First-principles data

crystal & symmetry & case & functional & remark & result \\
\hline
organosilicate glass (SiCOH) with two methyl groups to three Si (modelled as Si27C18O45H54) & - & reaction Si-CH3 + H2O → Si-OH + CH4 of one molecule with one Si-CH3 bond, at one 1.84 Å bond picked as typical, with the attacked Si bonded to 3 O and 1 C, and the leaving C to 3 H and 1 Si at angles of 109°, 110° and 113° to the bond & r2SCAN+rVV10 & barely checked against measurements; the glass is a bond-switching model; probably about 0.2 eV too low, to judge by coupled cluster on molecules & E$_{TS}$ (vs. free gas + empty glass) 1.69 eV; transition-state energy above the molecule's lowest state beside the bond 2.12 eV \\
AlAs & - & chlorine diffusing interstitially, path: the lowest for long-range travel, charge +1 & DFT (r2SCAN) & not checked against measurements & energy barrier to migration with the cell volume changed hydrostatically by -1.5% 1.296 eV; energy barrier to migration with the cell volume changed hydrostatically by +1.5% 1.251 eV; migration energy at -2% biaxial strain in the (001) plane for the most favorable orientation 1.181 eV; migration energy at +2% biaxial strain in the (001) plane for the most favorable orientation 1.187 eV; lowest migration barrier over all orientations with uniaxial stress along [110] giving -1% strain 1.301 eV; lowest migration barrier over all orientations with uniaxial stress along [110] giving +1% strain 1.300 eV \\
gas-phase dissociation TiCl(NMe2)2⁺ → Ti(NMe2)2 + Cl⁺ & - & - & ωB97M-V//ωB97X-D3(BJ) & not checked against measurements & fragmentation energy at 0 K 11.47 eV \\
substitutional silicon on the carbon site in the vicinity of the polar-face 4H-SiC/SiO$_{2}$ interface & - & SiO$_{2}$/4H-SiC(000-1) (C face) interface 2, site in the 4H-SiC 3.0 Å from the interface, 4 Si neighbours & hybrid DFT (HSE06) & one site in one model & total spin magnetization in charge state -2 0.00 μ_B; d$_{min}$ of the Si atom (bond to Si, q = -2) 2.152 Å; IAO atomic charge of Si for the defect in charge state -2 -0.26 e \\
amorphous InGaZnO$_{4}$ quenched at 270 K/ps & - & Ga atom (bonded to 5 O at 1.90 to 2.03 Å), quenched sample no. 1, free of defects & LAK on r2SCAN geometries & such values missed their lab check; a learned potential made the glass & ⁷¹Ga quadrupolar coupling constant C_Q 8.1 MHz \\
rutile-phase TiO$_{2}$ containing 1 B and 1 Ta in place of Ti atoms per 8 formula units & - & most stable configuration found, cell and ions fully relaxed, P1 symmetry, ideal rutile axes (a ≤ b) & DFT-PBEsol & not checked against measurements; undoped rutile TiO2 comes out much too soft; includes local shifts around the defects & average a-axis polar displacement of titanium atoms 0.004 Å; mean polar off-centring of titanium along the b axis 0.006 Å; c component of the average Ti polar displacement 0.054 Å \\
orthorhombic NiSi & Pnma & randomly distributed substitutional Ge on Si sites, defect-to-lattice-site ratio 12.0:100, corresponding to 24% of the silicon positions & r2SCAN on PBEsol geometries & - & Fermi-level DOS per atom 0.27 states/(eV atom) \\
hydroxylated m-ZrO$_{2}$(-111) with 4.5 bridging OH/nm² & - & reaction O-H* + Ru(tmm)(CO)3 → O-Ru(CO)3(tmm·H)* (Ru(tmm)(CO)3 = tricarbonyl(trimethylenemethane)ruthenium), 1.33 nm² supercell & r2SCAN+rVV10 & this method missed its lab check on barriers; a lower path may exist & transition-state energy relative to the adsorbed state 1.01 eV; transition-state level, with the zero of energy at the separated reactants 0.22 eV \\
Σ19 (331)[1-10] symmetric tilt grain boundary in rock-salt TiN & - & - & DFT (r2SCAN) & - & closest N-N approach 2.69 Å; minimum N-Ti distance 1.98 Å; closest Ti-Ti approach 2.78 Å \\
oxygen vacancy (V_O) close to the interface between amorphous Al$_{2}$O$_{3}$ and amorphous In$_{3}$GaZn$_{2}$O$_{8}$ & - & 2.6 Å from interface 1 on the amorphous In$_{3}$GaZn$_{2}$O$_{8}$ side & HISS & one site in one model; the glass itself may hold the carrier; the defect moves or rebonds away from this site; a lower structure may be missing; the same calculation in HSE06 missed its lab check & ε(+2/0) − E$_{VBM}$, a-In$_{3}$GaZn$_{2}$O$_{8}$ 2.68 eV \\
hcp Mg & P63/mmc & (10-11) top surface, current in that plane and perpendicular to [-12-10], single crystal with fully diffuse surfaces & r2SCAN + a Boltzmann size-effect model & - & thin-film resistivity at 295 K and 5 nm thickness 12.4 μΩ cm; thin-film resistivity at 295 K and 10 nm thickness 8.50 μΩ cm; thin-film resistivity at 295 K and 20 nm thickness 6.27 μΩ cm \\
H$_{2}$SO$_{4}$-assisted hydrolysis of the Si–N bond in the silicon nitride cluster model Si(NHSiH$_{3}$)$_{2}$(OH)-NHSiH$_{3}$ in aqueous solution & - & with 3 extra waters treated explicitly, 1 mol L⁻¹ preassembled etchant, via an associative path other than the lowest path identified & ωB97M-V/C-PCM//B3LYP-D4 & this method missed its lab check; ωB97M-V's Si-N barriers are far below those from measured etch rates & Gibbs energy of activation at 25 °C taken as the largest increase from the reactants or any preceding minimum 29.4 kJ mol⁻¹ \\